Computed values

Compound  Case  Method  Remark  Result
Al0.75Sc0.25N in the flat-layer P6_3/mmc-type hexagonal structure (planarity imposed), 8.33% of cation sites occupied by Ga  in-plane cell vectors of the wurtzite phase's (0001) plane scaled by +2% biaxial strain, one special quasi-random Al32Sc12Ga4N48 cell  HSE06 on r²SCAN+rVV10 geometries  not checked against measurements  valence band offset (this phase's VBM minus the wurtzite film's, aligned on the anions) 1.11 eV; E_CBM − E_CBM(wurtzite film), aligned at the anions -0.34 eV
H interstitial in amorphous Ga-Zn-O (Ga:Zn = 1:5)  structure 1, 150 atoms per cell  HSE06  a learned potential made the glass; not checked against measurements; the RPA puts such levels lower in energy  E_CBM − ε(+1/-1) for the lowest-energy site at each q (hydride only at q = -1) -0.46 eV; thermodynamic (+1/-1) level measured downwards from the conduction band minimum, with the site optimized separately for each charge state -0.37 eV
electron-impact ion-pair formation from gas-phase PtBr(CO) giving Pt(CO)⁺ and Br⁻  -  ωB97M-V//ωB97X-D3(BJ)  not checked against measurements  thermodynamic threshold energy at 0 K 8.39 eV
a-In-Ga-O (cation ratio In:Ga = 3:1)  In atom (bonded to 6 O; to 5 O without the defect; 2.71 Å from the defect) at interstitial H (charge +1; as a hydroxyl; nearest metals In at 2.5 Å, In at 2.7 Å, In at 2.7 Å, In at 2.9 Å and In at 3.2 Å)  r²SCAN  such values missed their lab check, which had only other elements; a learned potential made the glass  ¹¹⁵In quadrupolar coupling constant C_Q 136 MHz; EFG asymmetry parameter η 0.64
clean Ru(0001)  band of the symmetric C-H stretch of CH2 bonded to C and S (one mode per cell) at the reacting site after the step EtSH → SEt* + H* (EtSH dissociates at a bond to H), cell area 1.0 nm²  PBEsol  such values missed their lab check in r2SCAN+rVV10; the product may have lower forms  harmonic vibrational wavenumber ν̃ 2970 cm⁻¹
amorphous HfO2 with 6.7 OH per nm²  reaction C3H7Cl2Si* + H* → C3H8 + Cl2Si* at a full inhibitor layer of trichloro(propyl)silane (bound by Si(nPr)Cl3 + H* → SiC3H7Cl2* + HCl; 2.5 per nm²), 1.19 nm² cell  rev-vdW-DF2//r²SCAN+rVV10  r2SCAN+rVV10 missed its lab check on layers' densities and losses; one patch of a glass that a learned potential made  reaction energy to the adsorbed products 0.15 eV; reaction energy to the separated products 0.54 eV; product desorption energy 0.38 eV
beta-gallium oxide  pair made of silicon replacing gallium and an oxygen interstitial, 0 charge state, spin-1/2, at the Ga site with 4 O neighbors at an average distance of 1.84 Å, near-C1 symmetry  DD-PBE0 on HSE06 geometries  this charge is never the stable one  spin population summed over all Ga atoms -0.02 electrons; spin population summed over all O atoms 1.03 electrons; spin population summed over all Si atoms -0.01 electrons
bare (0001) surface of hexagonal La2O3  reaction La(HCOO)3* + 3 H* (on O) → La vacancy holding 3 H + La(HCOO)3(g) at a top La atom (originally bonded to 6 O), 1.20 nm² surface cell  r²SCAN+rVV10  not checked against measurements  energy to desorb the etch product 4.99 eV